DFT results

Task: estimate the RPBE//rev-vdW-DF2 result for the reaction H2* + Cl* → HCl* + H* on Si-terminated PtSi(011) (axes b < a < c) precovered with 6.3 Cl per nm² (periodic surface cell of 1.58 square nanometres) (remark: the surface itself rearranges).
Answer: reverse E_a relative to isolated adsorbed products 1.40 eV

Q: What does RPBE//rev-vdW-DF2 give for the reaction SiH₃CH₃* → SiH₂CH₃* + H* on Si-terminated tetragonal WSi₂(112) precovered with 4.8 CH₃ per nm² (periodic surface cell of 1.24 square nanometres) (remark: the surface itself rearranges; the layer rearranges into a higher form than its reference, and a lower one may exist; the barrier may be too low, as DFT didn't follow the whole path; DFT didn't follow the whole path)?
A: The reverse E_a relative to isolated adsorbed products is 1.25 eV and the transition-state energy referenced to the vapour-phase reactant is 1.92 eV.

Task: estimate the r2SCAN+rVV10//rev-vdW-DF2 result for the surface reaction SiH₂I₂* → SiHI₂* + H* over CoSi(100) (Co/Si termination) at a Me-amd coverage of 3.2 per nm² (1.56 nm² cell, Me-amd: N,N'-dimethylacetamidinate) (remark: the same calculation in rev-vdW-DF2 missed its lab check on clean surfaces' barriers; the layer rearranges into a lower form than its reference; the layer has a lower arrangement that the search missed; the barrier may be too low, as DFT didn't follow the whole path; the slab's lower magnetic state isn't used).
Answer: reverse E_a relative to isolated adsorbed products 1.40 eV

Task: estimate the RPBE//rev-vdW-DF2 result for Si₃H₈* dissociation to SiH₃SiHSiH₃* + H* on the Si-terminated (011) surface of MnP-type RhSi, axes ordered b < a < c, with a precoverage of 12.6 Si per nm² (periodic surface cell of 1.58 square nanometres) (remark: the search may have missed a lower arrangement of the layer).
Answer: reverse E_a relative to isolated adsorbed products 1.20 eV and transition-state energy referenced to the vapour-phase reactant 0.64 eV

Task: estimate the optB88-vdW//rev-vdW-DF2 result for the reaction SiHCl3* → SiHCl2* + Cl* on Si-terminated NiSi2(111) precovered with 15.6 Ni per nm² (1.15 nm² cell) (remark: the same calculation in rev-vdW-DF2 missed its lab check on clean surfaces' barriers; a reactant or product has no intact minimum).
Answer: reverse E_a relative to isolated adsorbed products 0.52 eV, transition-state energy referenced to the vapour-phase reactant -1.10 eV and coverage-induced shift of the transition-state energy from its clean-surface value, both relative to the gas phase -1.08 eV

Task: estimate the optB88-vdW//rev-vdW-DF2 result for Si₃H₈* → SiH₃SiH₂* + SiH₃* on iPr-amd-precovered (1.3 nm⁻²) Ni/Si-terminated NiSi(111) (1.54 nm² cell, iPr-amd: N,N'-diisopropylacetamidinate) (remark: the same calculation in rev-vdW-DF2 missed its lab check on clean surfaces' barriers; the layer rearranges into a higher form than its reference, and a lower one may exist).
Answer: reverse E_a relative to isolated adsorbed products 2.21 eV and transition-state energy referenced to the vapour-phase reactant 0.08 eV

Task: estimate the r2SCAN+rVV10//rev-vdW-DF2 result for HI* dissociation into H* and I* on CO-covered Ir(111) (CO coverage 7.8 nm⁻²) (periodic surface cell of 1.03 square nanometres) (remark: the same calculation in rev-vdW-DF2 missed its lab check on clean surfaces' barriers; the layer rearranges into a higher form than its reference, and a lower one may exist; the saddle is mainly another motion than the bond's breaking).
Answer: reverse E_a relative to isolated adsorbed products 1.88 eV

Q: What does rev-vdW-DF2 give for the transfer of one hydrogen atom from CH₂* to the surface, leaving CH*, on RhAl(110) (Al/Rh-terminated, 5.9 preadsorbed Al(CH₃)/nm²) (periodic surface cell of 1.01 square nanometres) (remark: this method missed its lab check on clean surfaces' barriers; an adsorbed state may be short-lived; the surface itself rearranges; only an estimate, as no saddle converged)?
A: The reverse E_a relative to isolated adsorbed products is 0.91 eV.